{"compound": "TlErCr2O8", "space_group": "P-3m1", "method": "r2SCAN meta-GGA", "electrons per atom (filled shells, Cr 3d)": 3.9, "band centre from the valence band top (filled shells, Cr 3d) [eV]": -3.54, "electrons per atom (filled shells, O 2p)": 4.7, "band centre from the valence band top (filled shells, O 2p) [eV]": -1.92}
{"compound": "Sc3Ru2Ge3", "space_group": "Cmcm", "method": "r2SCAN meta-GGA", "electrons per atom (filled shells, Sc 3d)": 1.8, "band centre from the Fermi level (filled shells, Sc 3d) [eV]": -1.87, "electrons per atom (filled shells, Ru 4d)": 7.5, "band centre from the Fermi level (filled shells, Ru 4d) [eV]": -2.36, "electrons per atom (filled shells, Ge 4s)": 1.4, "band centre from the Fermi level (filled shells, Ge 4s) [eV]": -9.11}
{"compound": "La2RhGa12", "space_group": "P4/nbm", "method": "r2SCAN meta-GGA", "electrons per atom (filled shells, La 5d)": 2.2, "band centre from the Fermi level (filled shells, La 5d) [eV]": -2.63, "electrons per atom (filled shells, La 4f)": 0.2, "band centre from the Fermi level (filled shells, La 4f) [eV]": -1.57, "electrons per atom (filled shells, Rh 4d)": 8.4, "band centre from the Fermi level (filled shells, Rh 4d) [eV]": -2.76}
{"compound": "C12H9Cl3INO", "space_group": "P-1", "method": "r²SCAN+rVV10", "electrons per atom (filled shells, N 2p)": 4.0, "band centre from the valence band top (filled shells, N 2p) [eV]": -5.80, "electrons per atom (filled shells, I 5p)": 5.0, "band centre from the valence band top (filled shells, I 5p) [eV]": -1.79, "electrons per atom (filled shells, Cl 3p)": 5.0, "band centre from the valence band top (filled shells, Cl 3p) [eV]": -3.80}
{"compound": "C9H7CrO3", "space_group": "P-1", "method": "r²SCAN+rVV10", "electrons per atom (filled shells, O 2p)": 4.5, "band centre from the valence band top (filled shells, O 2p) [eV]": -6.01}
{"compound": "Cr5As4", "space_group": "I4/m", "method": "r2SCAN meta-GGA", "electrons per atom (filled shells, Cr 3d)": 5.0, "band centre from the Fermi level (filled shells, Cr 3d) [eV]": -2.16, "electrons per atom (filled shells, As 4s)": 1.6, "band centre from the Fermi level (filled shells, As 4s) [eV]": -11.13, "electrons per atom (filled shells, As 4p)": 3.7, "band centre from the Fermi level (filled shells, As 4p) [eV]": -3.27}
{"compound": "ScRhGaAl4", "space_group": "P4/mmm", "method": "r2SCAN meta-GGA", "electrons per atom (filled shells, Ga 4p)": 2.4, "band centre from the Fermi level (filled shells, Ga 4p) [eV]": -3.49, "electrons per atom (filled shells, Al 3p)": 2.0, "band centre from the Fermi level (filled shells, Al 3p) [eV]": -3.86}
{"compound": "MgCrSF5", "space_group": "P1", "method": "r²SCAN+U", "electrons per atom (filled shells, Cr 3d)": 3.8, "band centre from the valence band top (filled shells, Cr 3d) [eV]": -3.61, "electrons per atom (filled shells, S 3p)": 3.9, "band centre from the valence band top (filled shells, S 3p) [eV]": -2.55, "electrons per atom (filled shells, F 2p)": 5.7, "band centre from the valence band top (filled shells, F 2p) [eV]": -4.99}
{"compound": "Sc6Ge2BiTe3", "space_group": "C2/m", "method": "r2SCAN meta-GGA", "electrons per atom (filled shells, Te 5p)": 4.7, "band centre from the Fermi level (filled shells, Te 5p) [eV]": -3.90}
{"compound": "Heusler Co2MnSi", "space_group": "Fm-3m", "method": "r2SCAN meta-GGA", "electrons per atom (filled shells, Co 3d)": 8.0, "band centre from the Fermi level (filled shells, Co 3d) [eV]": -2.21, "electrons per atom (filled shells, Mn 3d)": 5.8, "band centre from the Fermi level (filled shells, Mn 3d) [eV]": -2.50, "electrons per atom (filled shells, Si 3p)": 3.2, "band centre from the Fermi level (filled shells, Si 3p) [eV]": -4.77}
{"compound": "davanite (K2TiSi6O15)", "method": "r2SCAN meta-GGA", "electrons per atom (filled shells, K 3p)": 6.0, "band centre from the valence band top (filled shells, K 3p) [eV]": -11.34, "electrons per atom (filled shells, Ti 3d)": 1.9, "band centre from the valence band top (filled shells, Ti 3d) [eV]": -3.19, "electrons per atom (filled shells, Si 3p)": 0.9, "band centre from the valence band top (filled shells, Si 3p) [eV]": -4.83}
{"compound": "Ni7Zn3", "space_group": "C2/m", "method": "r2SCAN meta-GGA", "electrons per atom (filled shells, Ni 3d)": 8.9, "band centre from the Fermi level (filled shells, Ni 3d) [eV]": -1.82, "electrons per atom (filled shells, Zn 3d)": 10, "band centre from the Fermi level (filled shells, Zn 3d) [eV]": -7.31}